Simulation summary

## Zn2Pd9W (P4/mmm)
DFT-r2SCAN results
bulk modulus K: 184 GPa

## ZnPr2BaS5 (I4/mcm)
DFT-r2SCAN results
bulk modulus K: 66 GPa

## TaCa2Na3O6 (Fddd)
DFT-r2SCAN results
bulk modulus K: 93 GPa

## ZrSc2Se (Cmcm)
DFT-r2SCAN results
bulk modulus K: 88 GPa

## PdCaTe (P63/mmc)
DFT-r2SCAN results
bulk modulus K: 64 GPa

## AuRuP2O8 (P-1)
DFT-r2SCAN results
bulk modulus K: 66 GPa

## RuNa2O3 (C2/c)
DFT-r2SCAN results
bulk modulus K: 107 GPa

## AlPt7Ca2Si3 (I-4m2)
DFT-r2SCAN results
bulk modulus K: 157 GPa

## Pt3Ni3Sc2 (Pmmm)
DFT-r2SCAN results
bulk modulus K: 187 GPa

## KLaP4O12 (P21)
DFT-r2SCAN results
bulk modulus K: 44 GPa

## RhRuCa2Ge2 (P-4m2)
DFT-r2SCAN results
bulk modulus K: 77 GPa

## AlRu5Ge4 (P4/mmm)
DFT-r2SCAN results
bulk modulus K: 233 GPa

## Ga2Rh3Ni (P-3m1)
DFT-r2SCAN results
bulk modulus K: 218 GPa

## RhNiLaP2 (P4/nmm)
DFT-r2SCAN results
bulk modulus K: 151 GPa

## Hf2C (P-3m1)
DFT-r2SCAN results
bulk modulus K: 147 GPa

## Al3Ni4Sc (R-3m)
DFT-r2SCAN results
bulk modulus K: 154 GPa

## plutonium trichloride (P63/m)
DFT-r2SCAN results
bulk modulus K: 39 GPa

## Fe12Gd2P7 (Pm)
DFT-r2SCAN results
bulk modulus K: 123 GPa

## Al3Ni2Zr (P6/mmm)
DFT-r2SCAN results
bulk modulus K: 148 GPa

## Sr2MgAl7 (P-4m2)
DFT-r2SCAN results
bulk modulus K: 54 GPa

## Y3Sn4 (Cmcm)
DFT-r2SCAN results
bulk modulus K: 66 GPa

## Al3NiCo2 (P4/mmm)
DFT-r2SCAN results
bulk modulus K: 177 GPa

## ZrTiS6 (Pm)
r2SCAN+rVV10 results
bulk modulus K: 43 GPa

## Pt2Ni3 (R-3m)
DFT-r2SCAN results
bulk modulus K: 223 GPa

## zirconium silicate (I41/amd)
DFT-r2SCAN results
bulk modulus K: 226 GPa
lab value: bulk modulus 227.9 GPa (zircon, single crystal, 298 K, adiabatic, nonmetamict)

## SnY4N3 (P63/mmc)
DFT-r2SCAN results
bulk modulus K: 126 GPa

## dichromium phosphide (P-62m)
DFT-r2SCAN results
bulk modulus K: 106 GPa

## GaKSe2 (C2/c)
r2SCAN+rVV10 results
bulk modulus K: 30 GPa

## AlZn2Au4Cu (R-3m)
DFT-r2SCAN results
bulk modulus K: 141 GPa

## GaAuMg6 (I4/mmm)
DFT-r2SCAN results
bulk modulus K: 50 GPa

## LiGa(BO3)(OH)·H2O (Cc)
r2SCAN+rVV10 results
bulk modulus K: 39 GPa

## Ca2Ni3GaSi4 (P-4m2)
DFT-r2SCAN results
bulk modulus K: 113 GPa